First-principles data

Formula & Space group & Case & Functional & Remark & Result \\
\hline
Rh in place of one Al atom in the top plane of the Al/Rh-terminated RhAl(110) surface & - & - & BEEF-vdW on rescaled rev-vdW-DF2 geometries & the same calculation in rev-vdW-DF2 missed its lab check on pure metals & substitution energy of Rh for Al relative to bulk Rh and bulk Al 2.35 eV; segregation energy relative to the equivalent site 4.3 Å below the surface (negative if this site is favored) -0.60 eV \\
amorphous In-Ga oxide (In:Ga = 2:1) & - & O atom (bonded to 3 In and 1 Ga; 3.19 Å from the defect) at an O vacancy (charge 0; the missing O was bonded to 2 In and 1 Ga; nearest metals In at 1.7 Å, Ga at 1.9 Å, In at 2.4 Å, In at 3.4 Å and In at 3.4 Å) & LAK on r2SCAN geometries & such values missed their lab check; a learned potential made the glass; it may ionize in a larger cell & ¹⁷O C_Q 4.09 MHz \\
reaction Hf(CH3O)(MeCp)2(CH3)* → Hf(CH3O)(MeCp)(CH3)* + (MeCp)* on Hf/N-terminated HfN(100) & - & - & rev-vdW-DF2 & this method missed its lab check; only an estimate, as no saddle converged & activation barrier relative to the adsorbed reactant 0.37 eV; apparent activation energy relative to the gas-phase reactant -1.89 eV \\
the transition state of the gas-phase protolysis MoI4 + H2O2 → Mo(OOH)I3 + HI & - & triplet path & ωB97X-D3(BJ) & - & length of the developing hydrogen–iodine bond 1.74 Å; Mayer bond order of the forming H-I bond 0.71 \\
gas-phase ion-pair formation e⁻ + TeH(NEt2) → TeH⁻ + NEt2⁺ (rearranged) + e⁻ & - & - & r2SCAN-D4//ωB97X-D3(BJ) & not checked against measurements & thermodynamic threshold energy at 0 K 4.67 eV \\
CH3C(CH2)CH3(ads) → CH3C(CH2)CH2(ads) + H(ads) on Al/Cu-terminated θ-CuAl2(101) & - & - & optB88-vdW//rev-vdW-DF2 & the same calculation in rev-vdW-DF2 missed its lab check & activation barrier relative to the adsorbed reactant 0.66 eV; apparent activation energy relative to the gas-phase reactant 0.14 eV \\
short-circuited WN(0001)/Al0.86B0.14N(0001)/WN(0001) capacitor with a wurtzite film and W-terminated electrodes & - & 8 cation planes thick, ordered alloy with zigzag chains of the rarer cation, NiAs-type WN strained to fit the film, single domain, at the interface that the polarization points toward & r2SCAN+rVV10 & not checked against measurements; the electrode is strained by up to 5.5%; an interface reacted & density of atomic contacts across the interface between film-side Al and electrode-side W 28.7 per nm²; minimum distance between Al in the film and W in the electrode 2.72 Å; average Al–W contact length (Al in the film, W in the electrode) 2.99 Å \\
substitutional Re on the Ru site in amorphous Ru50Ti50 & - & arithmetic mean over sites & RPBE on r2SCAN geometries & not checked against measurements; a learned potential made the glass; sites were chosen for an easy hop of the host's atom & binding energy of the solute–V_Ru pair at neighbouring sites (positive = bound) -0.04 eV; barrier to jump into a neighbouring Ru vacancy 0.69 eV \\
gas-phase dissociative electron attachment e⁻ + MoCl5(OSiMe3) → MoCl4(OSiMe3)⁻ + Cl & - & - & ωB97M-V//ωB97X-D3(BJ) & not checked against measurements; far from the other functionals & thermodynamic threshold energy at 0 K -2.71 eV \\
bare Ir(111) & - & band of the twist of NH2 bonded to two Ir (the higher in wavenumber of 2 such; one mode per cell) at the reacting site after the step N2H4 → NH2* + NH2* (N2H4 dissociates at its N-N bond), 1.0 nm² cell & rev-vdW-DF2 & not checked against measurements; the product may have lower forms & infrared intensity per cell for polarization perpendicular to the surface 0.0 km/mol \\
acetic acid on the clean InAs(110) surface & - & molecular adsorption, coverage 0.64 nm⁻² & r2SCAN+rVV10 & - & Q_Bader(adsorbate), net -0.04 e; ΔE_vac on adsorption -0.42 eV \\
amorphous In-Ga-O with In:Ga = 1:2 & - & O atom (bonded to 1 In and 2 Ga; 3.10 Å from the defect) (the lower in coupling of 2 such) at an O vacancy (charge 0; the missing O was bonded to 2 In and 1 Ga; nearest metals Ga at 1.4 Å, In at 2.1 Å, In at 2.5 Å, Ga at 2.9 Å and Ga at 3.3 Å) & HSE06 on r2SCAN geometries & such values missed their lab check; a learned potential made the glass & ¹⁷O C_Q 3.82 MHz \\
HfO2 & Pca21 & Sr on Hf's site next to a vacancy of O, charge +1, spin 1/2, on the O site with 3 Hf at a mean 2.10 Å, about C1 symmetry, nucleus: Sr with 7 O at 2.30 to 2.72 Å, part of the defect, 2.67 Å from the atom with the most spin & PBEsol on HSE06 geometries & this charge is never the stable one; the electron may be partly the host's own; the isotropic part lacks core polarization & isotropic ⁸⁷Sr hyperfine coupling constant -0.41 MHz; axial hyperfine constant b(⁸⁷Sr) (with A∥ = a + 2b) -1.51 MHz \\
aqueous oxidation of the Si-Si bond of SiH2-SiH2 in the ring SiH2(SiH2)4 (a cluster model of amorphous silicon) by H2O2 & - & microsolvated by 3 additional H2O, c(etchant) = 1 mol/L, oxidation in multiple steps & LC-ωPBE-D3(BJ)/SMD//B3LYP-D4 & this method missed its lab check & free energy of activation ΔG_act (25 °C, max. rise from reactants or any prior minimum) 153.4 kJ mol⁻¹; log10(k_Eyring/s⁻¹) per bond at 25 °C with 1 mol/L etchant -14.1 \\
hydroxylated anatase TiO2(001) surface (4.7 terminal OH/nm²) & - & surface Ti atom (bonded to 6 O; 1.5 Å below the adsorbate-free surface's top heavy atom) beside reacted NF3 (split into NO (with O from the slab, with no bond to the surface) and 3 × F (on Ti)), at a coverage of 0.78/nm² & HSE06 ΔSCF on r2SCAN+rVV10 geometries & its lab check passed, but had no case like this; the real surface's full reconstruction is left out; its calibration, in a metal, may not carry over; other products may be lower; less sure for a transition metal in a compound & Ti 2p3/2 core ionization energy (relative to the vacuum level of the surface with no adsorbate, calibrated using one experimental peak) 463.72 eV \\
zircon (ZrSiO4) & - & V_O–V_O complex, charge -3, spin 1/2, about C1 symmetry, nucleus: O with 1 Si at 1.70 Å and 2 Zr at 2.10 to 2.20 Å, 3.8 Å from the atom with the most spin & DD-PBE0 on HSE06 geometries & the sign means little, as η is near 1 & eQV_zz/h at the ¹⁷O nucleus -2.52 MHz \\
the transition state of the gas-phase abstraction IrH(CO)4 + NH2 → Ir(CO)4 + NH3 & - & doublet path & ωB97X-D3(BJ) & - & r_Ir–H (breaking bond) 1.66 Å; Mayer bond order of the scissile iridium–hydrogen bond 0.60; length of the developing nitrogen–hydrogen bond 1.74 Å; Mayer bond order of the forming N-H bond 0.13 \\
sapphire (aluminium oxide) & - & V_O–La_Al complex, overall spin moment 1 μB when the defect charge is +1, 0 μB when it is 0 & HISS & - & configuration-coordinate difference ΔQ between the q = +1 and q = 0 equilibrium geometries 2.00 amu^½ Å; largest shift in atomic position between the relaxed +1 and 0 charge states 0.18 Å \\
reaction SiH2I2* → SiHI2* + H* on Si-terminated tetragonal WSi2(112) precovered with 9.6 CO per nm² & - & simulation cell of 1.24 nm² in the surface plane & optB88-vdW//rev-vdW-DF2 & the same calculation in rev-vdW-DF2 missed its lab check on clean surfaces' barriers; the layer has a lower arrangement that the search missed; the surface itself rearranges; counts from the reactant's rearranged layer; the search may have missed a lower arrangement of the layer; may include a further rebuilding of the surface; the layer is metastable; only an estimate, as no saddle converged; it binds differently on the clean surface; the top lies below the separated reactants or products & difference in gas-referenced transition-state energy between the covered and clean surfaces (covered − clean) 1.10 eV \\
model 3 of an O vacancy near the interface of SiO2 on polar 4H-SiC faces & - & 1.1 Å into the amorphous SiO2 from interface 1, the Si face, (0001), of 4H-SiC against SiO2, at a site bonded to 2 Si, Fermi level at the VBM of 4H-SiC, against O2 molecules & HISS & one site in one model; not checked against measurements & formation energy (q = +2) 4.47 eV; formation energy (q = +1) 5.52 eV; formation energy (q = 0) 6.51 eV; formation energy (q = -1) 10.47 eV \\
reaction Al(C2H5)3* → Al(C2H5)2* + C2H5* on Al-terminated γ-TiAl(110) precovered with 8.8 Cl per nm² & - & simulation cell of 1.37 nm² in the surface plane & rev-vdW-DF2 & this method missed its lab check on clean surfaces' barriers; the surface itself rearranges; counts from the reactant's rearranged layer; the top may be too high, as its layer is in a higher form than the reactant's; the search may have missed a lower arrangement of the layer; may include a further rebuilding of the surface; the layer is metastable; any barrier to entering the layer is left out & apparent activation energy relative to the gas-phase reactant -0.25 eV \\
cubic aluminium (Al) & Fm-3m & randomly distributed substitutional Mo on Al sites, 5.8 for every 100 atomic sites of the perfect crystal & GGA-PBEsol & - & root-mean-square displacement of atoms from their ideal lattice positions 0.09 Å; greatest principal strain in any simulation cell with respect to the perfect crystal of equal volume, uncertain by ≤2 points 0.7 % \\
Si(110) with every top Si atom bearing a single H & - & etch step (*Si)(*SiH)2SiBr + Br(g) → (*SiH)2SiBr2 + *Si• (Br• breaking the Si-Si back bond), lateral cell area of 1.25 nm² & HSE06-D3(BJ)//r2SCAN+rVV10 & not checked against measurements; without the halogen atom's spin-orbit coupling & binding energy of the reactant on the surface before reaction (negative if bound) -0.48 eV; product energy with respect to the separated reactants -1.07 eV \\
rupture of the silicon-silicon bond in SiH(OSiH3)(SiH3)-SiH3 (a molecular model of native oxide on Si) on attack by the NH2O⁻ ion in water & - & with 3 extra explicit water molecules and 1 M etchant, via an associative route & ωB97M-V/C-PCM//B3LYP-D4 & this method missed its lab check & free energy of activation ΔG_act (25 °C, max. rise from reactants or any prior minimum) 48.2 kJ mol⁻¹; log10(k_Eyring/s⁻¹) per bond at 25 °C with 1 mol/L etchant 4.4 \\
the reaction SiBr3N(CH3)2* → SiBr2N(CH3)2* + Br* on Si/Ti-terminated C54-TiSi2(131) (axes a < b < c) & - & - & r2SCAN+rVV10//rev-vdW-DF2 & the same calculation in rev-vdW-DF2 missed its lab check; no saddle was found on the path & activation energy along the proposed path, from the adsorbed reactant 0.06 eV; E_max(proposed path) − E(gas-phase reactant) -1.33 eV \\
Co diffusion along the Σ13 (431)[-111] symmetric tilt grain boundary in fcc Cu & - & - & r²SCAN & this method missed its lab check & diffusion activation energy along [-111], including any defect formation 1.44 eV; diffusion activation energy along [2-57], including any defect formation 1.44 eV \\
gas-phase protolysis WH2Cp2 + CH3CH(CH3)OH → WH(CH3CH(CH3)O)Cp2 + H2 & - & - & ωB97M-V//ωB97X-D3(BJ) & this method missed its lab check on activation energies & activation enthalpy at 298 K relative to the separated reactants on the singlet surface 231.4 kJ mol⁻¹ \\
rhombohedral perovskite lanthanum aluminum oxide & - & V_Al–N_O complex, most favourable atomic arrangement for each defect charge & r²SCAN & rough, as the host's stress is far from linear; the pair may not be bound; not checked against measurements & relaxation volume ΔV_rel of the -3 charge state, Fermi energy at the valence band edge 11.0 Å3; relaxation volume (charge state -3, electron reservoir at the CBM) 13.8 Å3 \\
H_i in a-In-Ga-Zn-O (In:Ga:Zn = 1:2:1) & - & realization no. 4 of the 171-atom cell, electron chemical potential at the CBM, atomic reference ½H2 & HSE06 (relaxed in HSE06) & a learned potential made the glass; not checked against measurements & formation energy of the charge -1 defect at its most stable site as an OH group with two electrons trapped alongside 0.27 eV \\
Ge:V (Fd-3m, [V] = 6.8×10²⁰ cm⁻³, 1.56% of Ge sites) & - & neutral dopants arranged periodically, fixed undoped r2SCAN cell, without spin-orbit interaction, Ec evaluated at L & TASK on r2SCAN geometries & the same calculation in HSE06 missed its lab check & Moss–Burstein shift from rigid-band doping of the pure host to the same hole concentration 0.671 eV; conductivity effective mass of the undoped host with the same number of holes in the rigid-band model 0.267 m_e; rigid-band unscreened plasma energy of the pristine host at equal hole density 1.88 eV \\
pristine monoclinic WO3(001) & - & etch step COF2(g) → COF (on 1 O) + F (on 1 W) (COF2 breaking its C-F bond), lateral cell area of 1.08 nm² & transition-state theory on ωB97M-V//r2SCAN+rVV10 & not checked against measurements & log10 of the pseudo-first-order rate constant in s⁻¹ per free site, from the gas at 1 Torr and 250 °C -5.1; base-10 logarithm of the forward rate constant in s⁻¹ at 25 °C, with the adsorbed state as the initial state -9.4; base-10 logarithm of the forward rate constant in s⁻¹ at 250 °C, with the adsorbed state as the initial state -0.4 \\
hydroxylated monoclinic ZrO2(-111) surface (4.5 bridging OH/nm²) & - & surface Zr atom (bonded to 6 O, and to N of the adsorbate; 1.5 Å below the adsorbate-free surface's top heavy atom) beside intact adsorbed SiH(NMe2)3, at a coverage of 0.75/nm² & r2SCAN ΔSCF on r2SCAN+rVV10 geometries & its lab check passed, but had no case like this; a bond of the surface opens; less sure for a transition metal in a compound & Zr 3d5/2 core-level shift with respect to the substrate line -0.18 eV; initial-state contribution to the substrate-referenced zirconium 3d5/2 binding-energy shift -0.21 eV; Zr 3d5/2 XPS shift due to final-state effects, measured from the substrate's own peak 0.03 eV \\